Simulation summary

free-standing fluorite-type CeO2 (Fm-3m) nanosheet with (100) faces and 6 cation layers, with 2 H2O taken up on each face per 29 Å² cell | LDA on r²SCAN+rVV10 geometries (remark: the same calculation in r2SCAN+rVV10 missed its lab check) | surface energy (mean of both faces, relative to the crystal and free H2O at 0 K): -0.3 J m-2 | total-energy change on adsorption per H2O added to the pristine slab (negative if stabilizing): -2.014 eV
amorphous indium gallium oxide with an atomic In:Ga ratio of 2:1, O atom (neighbours In at 2.17 Å (which has 5 O), In at 2.18 Å (6 O), In at 2.22 Å (5 O), In at 2.29 Å (6 O); 3.82 Å from the defect) at an O vacancy holding one H (charge 0; as H on metal; the missing O was bonded to 2 In and 1 Ga; nearest metals In at 1.9 Å, In at 2.0 Å, Ga at 2.7 Å, In at 3.4 Å and In at 3.6 Å) | LAK on r²SCAN geometries (remark: not checked against measurements; a learned potential made the glass; it may ionize in a larger cell; this form is never the stable one in HSE06) | ¹⁷O isotropic hfcc: -59.4 MHz | principal ¹⁷O hyperfine coupling constant of smallest magnitude: -47.1 MHz | principal value of A(¹⁷O) with the second-largest magnitude: -47.7 MHz | ¹⁷O hyperfine tensor eigenvalue of greatest magnitude: -83.4 MHz
InGaZnO4 in P2/m, W on Ga's site, Ga and Zn ordered in rows, charge +3, atom: O with 1 W at 1.79 Å and 2 Zn at 2.11 Å, 1.8 Å from the defect | r²SCAN ΔSCF (remark: such values missed their lab check) | O 1s binding energy shift with respect to the corresponding site in the pristine bulk: 2.46 eV | ΔE_B(O 1s) relative to the perfect-crystal O site average: 2.53 eV | initial-state O 1s binding-energy shift with respect to the corresponding site in the pristine crystal: 2.77 eV | final-state contribution to the O 1s core-level shift relative to the same site in the perfect crystal: -0.31 eV
amorphous indium gallium oxide with an atomic In:Ga ratio of 1:2, O atom (bonded to 1 In and 2 Ga; 3.94 Å from the defect) at an O vacancy holding one H (charge +1; as H on metal; the missing O was bonded to 4 Ga; nearest metals Ga at 1.8 Å, Ga at 2.0 Å, Ga at 2.2 Å, Ga at 2.2 Å and Ga at 3.3 Å) | HSE06 on r²SCAN geometries (remark: such values missed their lab check; a learned potential made the glass) | ¹⁷O quadrupolar coupling constant C_Q: 5.31 MHz
AlN in P63mc, wurtzite structure, in uniaxial strain normal to (0001), lateral lattice held | RPBE | true axial stress σ_t under 1.2% tensile strain: 4.12 GPa | true axial stress σ_t under 3% tensile strain: 10.2 GPa | true axial stress σ_t under 6% tensile strain: 19.6 GPa | true axial stress σ_t under 9% tensile strain: 27.4 GPa | true axial stress σ_t under 12% tensile strain: 32.9 GPa | true axial stress σ_t under 15% tensile strain: 34.3 GPa
β-ZrF4(-111), ligand transfer F* + SiCl4 → Cl* + SiFCl3, which hands Cl to a top Zr atom (originally bonded to 6 F), 1.80 nm² cell | HSE06-D3(BJ)//r²SCAN+rVV10 (remark: r2SCAN+rVV10 missed its lab check on barriers) | activation energy from the adsorbed state: 1.03 eV | energy of the TS referenced to the separated reactants: 0.45 eV | activation energy of the reverse reaction, measured from the adsorbed products: 1.13 eV | effective activation energy E_a,eff (largest uphill climb from any state to a later one, desorption included): 1.03 eV
gas-phase silylation Rh(EtCp)(chd) + SiH4 → Rh(SiH3)(chd) + EtCpH, EtCpH: 1-ethylcyclopentadiene, chd: 1,3-cyclohexadiene | ωB97M-V//ωB97X-D3(BJ) | κ_Eckart (highest TS, 100 °C): 1 | κ_Eckart (highest TS, 200 °C): 1 | κ_Eckart (highest TS, 300 °C): 1 | κ_Eckart (highest TS, 400 °C): 1
neutral P atom interacting with a neutral Kr atom in vacuum, lowest electronic state found, positive if the Kr end is positive | scalar-relativistic r²SCAN | dipole moment μ at an interatomic distance of 1.1 Å: 3.06 D | dipole moment μ at an interatomic distance of 1.2 Å: 3.17 D | dipole moment μ at an interatomic distance of 1.3 Å: 3.36 D | dipole moment μ at an interatomic distance of 1.4 Å: 3.54 D | dipole moment μ at an interatomic distance of 1.5 Å: 3.69 D | dipole moment μ at an interatomic distance of 1.6 Å: 3.79 D
Hf_Mo in Mo(110) (site depth 4.4 Å) | r²SCAN+rVV10 on rescaled rev-vdW-DF2 geometries (remark: the same calculation in rev-vdW-DF2 missed its lab check on pure metals) | formation energy of substitutional Hf on the Mo site (referenced to the elemental solids): -0.52 eV
bond cleavage in SiH2I2* yielding SiHI2* and H* on the Ni/Si-terminated (111) facet of NiSi decorated with Si adatoms at 2.6 nm⁻², 1.16 nm² cell | rev-vdW-DF2 (remark: this method missed its lab check on clean surfaces' barriers; DFT didn't follow the whole path) | activation energy (E_a) relative to the adsorbed reactant state: 0.34 eV | reverse activation energy relative to the separately adsorbed products: 1.07 eV | apparent activation barrier, referenced to the gas-phase reactant: -0.27 eV
monoclinic HfO2 (P21/c), clamped to the polar phase's (011) plane at -2% biaxial strain, in its own lowest orientation | r²SCAN+rVV10 | effective coordination number of hafnium: 6.5 | mean bond length at Hf sites: 2.127 angstrom | effective coordination number of oxygen: 3.3 | mean bond length at O sites: 2.130 angstrom
Si3Ge (P-4m2) with P on 2.08% of the Ge sites (2.5×10²⁰ cm⁻³), ordered alloy, periodic array of neutral dopants, at the undoped r2SCAN lattice, no spin-orbit coupling | DFT-r2SCAN (remark: not checked against measurements) | number of free electrons per dopant atom: 1